* C26H18N4Ni (Cmc21), at 4 GPa: r2SCAN+rVV10 maximum first-shell bond length around nitrogen 1.392 Å, relative volume change -14.04 %
* CH3SiNO (Pnma), at 4 GPa: r2SCAN+D3(BJ) maximum first-shell bond length around nitrogen 1.189 Å, relative volume change -18.75 %
* C18H8N4O2 (C2/m), +2% uniaxial strain along [100]: r2SCAN+D3(BJ) maximum first-shell bond length around nitrogen 1.359 Å, mean strain normal to the load axis -0.721 %
* C31H19N3 (Cc), -0.5% biaxial strain in the (001) plane: rVV10 maximum first-shell bond length around nitrogen 1.420 Å, strain perpendicular to the (001) plane 0.787 %
* Ca3YNP2 (Immm), +0.75% uniaxial strain along [001]: r²SCAN maximum first-shell bond length around nitrogen 2.567 Å, mean strain normal to the load axis -0.123 %
* C9H8ClNO3 (P-1): HSE06+D3 maximum first-shell bond length around nitrogen 1.373 Å
* ZrGeSiN4 (Imma): r²SCAN maximum first-shell bond length around nitrogen 2.186 Å
* Ta3N5 (Cmcm), +1.5% uniaxial strain along [100]: r²SCAN maximum first-shell bond length around nitrogen 2.262 Å, mean strain normal to the load axis -0.517 %
* C28H12F4N4O2S2 (P-1), at 1 GPa: r2SCAN+D3(BJ) maximum first-shell bond length around nitrogen 1.157 Å
* C4H4GaI3N2 (P-1), at 2 GPa: r2SCAN+D3(BJ) maximum first-shell bond length around nitrogen 1.335 Å, relative volume change -12.62 %
* N (C2221), at 2 GPa: HSE06+D3 maximum first-shell bond length around nitrogen 1.101 Å, relative volume change -21.22 %
* TaNb3As2N2 (Cm), at 1.5 GPa: r²SCAN maximum first-shell bond length around nitrogen 2.366 Å, relative volume change -0.663 %
* Nb4WCr3N4 (Amm2), +0.5% uniaxial strain along [100]: r²SCAN maximum first-shell bond length around nitrogen 2.341 Å, mean strain normal to the load axis -0.132 %
* Hf3GeN (Cmcm), +0.8% biaxial strain in the (100) plane: r²SCAN maximum first-shell bond length around nitrogen 2.281 Å, strain perpendicular to the (100) plane -0.788 %
* LaHfNO2 (Pmma), at 5 GPa: r²SCAN maximum first-shell bond length around nitrogen 2.037 Å, relative volume change -2.509 %
* ScIn3AlN5 (Imm2), +2% biaxial strain in the (001) plane: HSE maximum first-shell bond length around nitrogen 2.163 Å, strain perpendicular to the (001) plane -2.990 %